First-principles data

Crystal; Space group; Case; Theory; Remark; Result
Ca₄MnHgO₆; C2/m; -; BLYP+U; -; net magnetic moment 0.42 μB per atom
Ti6MoCo5; Cmmm; (010) surface, 18.8 Å film; DFT-r2SCAN; -; "mean distance to the nearest neighbour 2.514 Å; distance between the film's outermost nuclei 17.00 Å; shortest distance between two atoms 2.360 Å"
Y₅SiSe₅(100) surface; C2/m; 6.1 Å thick film; HSE12; -; work function 3.46 eV
LaPdCuSn₂(010) surface; P2₁/m; 11.1 Å thick film; DFT-PBEsol; -; surface energy 1.12 J/m²
Ca₂LaAu₂(101) surface; P4/mbm; 7.6 Å thick film; DFT-r2SCAN; -; surface energy 0.87 J/m²
WAl(100) surface; P4/nmm; 13.0 Å thick film; DFT-r2SCAN; -; work function 4.20 eV
Rb₂NaP; P6₃/mmc; neutral missing rubidium atom (V_Rb), 32 atoms per supercell; DFT-PBEsol; -; "net spin moment of the cell 0.989 μB; largest spin moment on one atom 0.128 μB"
Fr3TeSe; P3; I substituting for Se, 1 in 6; DFT-HSE06; doubtful: a missing or small moment may come from starting with too little spin, or none; substitution energy 0.12 eV
RuPtNi2; P4/mmm; (110) surface, 5.6 Å film; DFT-r2SCAN; -; "mean distance to the nearest neighbour 2.505 Å; distance between the film's outermost nuclei 3.788 Å; shortest distance between two atoms 2.468 Å"
TaNi₂Ga(110) surface; Fm3̄m; 10.4 Å thick film; DFT-PBEsol; -; work function 4.57 eV
VNbO₄; I4₁/a; -; DFT-HSE06; -; largest spin moment on one atom 1.630 μB
HfZrTi2N4; P4mm; Nb substituting for Ti (site 2 of 2), 1 in 8; DFT-HSE06; doubtful: it includes the strain energy of another functional's geometry; substitution energy 1.24 eV
tetragonal Ru2Si3; P-4c2; -; PET-MAD-S 1.6 (machine-learned potential); -; formation energy -0.60 eV per atom
FrRb₂Ag₃As₂; R3̄m; neutral missing rubidium atom (V_Rb), 32 atoms per supercell; DFT-HSE06; -; "calculated widest gap near the Fermi level 1.781 eV; calculated gap between filled and empty levels 0.000 eV"
NbCoSi; F-43m; -; DFT-HSE06; -; bulk modulus 217 GPa
Ni₃Ge(100) surface; I4/mmm; 5.4 Å thick film; DFT-r2SCAN; -; surface energy 2.04 J/m²
SrSnO₃ (strontium tin oxide); Imma; calcium-for-strontium substitution (Ca_Sr), 1 out of 6; SCAN; doubtful: it includes the strain energy of another functional's geometry; substitution energy 0.13 eV
Al2AsSb; R-3m; neutral H interstitial, 28-atom cell; GAM; -; density of states within about 0.4 eV of the Fermi level 0.364 states/eV per atom
Rh5PtNi2; Cm; -; DFT-HSE06; doubtful: it includes the strain energy of another functional's geometry; formation energy -0.12 eV per atom
Ti₈MoWRh₆; I4/mmm; -; TM; -; density of states within about 0.4 eV of the Fermi level 0.924 states/eV per atom
ilmenite-type zinc metasilicate; -; antimony-for-zinc substitution (Sb_Zn), 1 out of 8; DFT-PBEsol; -; substitution energy 4.66 eV
Pd₈CuIn₂(100) surface; C2/m; 13.3 Å thick film; r2SCAN+SOC; -; work function 4.45 eV
TiCoAs; Pnma; -; DFT-PBEsol; without LO-TO splitting; highest zone-center phonon frequency 332 cm⁻¹
cubic CaMn₇O₁₂; -; fluorine-for-oxygen substitution (F_O), with 8.33% fluorine; BEEF-vdW; not the ground state; "density of states within about 0.4 eV of the Fermi level 0.285 states/eV per atom; spin polarisation near the Fermi level 21.36 %; net spin moment of the cell 27.99 μB; largest spin moment on one atom 3.813 μB"
Sc3RuAg2; P4/mmm; (110) surface, 4.6 Å film; AM05; doubtful: it includes the strain energy of another functional's geometry; surface energy 1.49 J/m²
HfTiBi; Pnma; -; DFT-r2SCAN; -; volume 21.4 Å³ per atom
MnAu₇; I4/mmm; neutral missing gold atom (V_Au) (site 2 of 3), 32-atom supercell, Au-rich conditions; DFT-r2SCAN; doubtful: it includes the strain energy of another functional's geometry; formation energy 0.31 eV
CaLaPt₄; F4̄3m; palladium-for-platinum substitution (Pd_Pt), 1 out of 16; r2SCAN+rVV10; -; substitution energy 0.44 eV
In₄GaAl₂As₇; P1; neutral aluminum-on-arsenic antisite defect (Al_As) (site 7 of 7), 28-atom simulation cell, with respect to the elemental phases; DFT (LDA); doubtful: it includes the strain energy of another functional's geometry; formation energy 2.68 eV
NbVCu₂Ge₄; P4mm; neutral missing copper atom (Va_Cu), 32 atoms per supercell; TM; -; density of states within about 0.4 eV of the Fermi level 0.307 states/eV per atom
Ga₃Al₂As₂Sb₃; I4̄m2; -; DFT-PBEsol; -; bulk modulus 59 GPa
In₅N₂As₂Sb; R3m; -; DFT-PBEsol; -; formation energy 0.16 eV per atom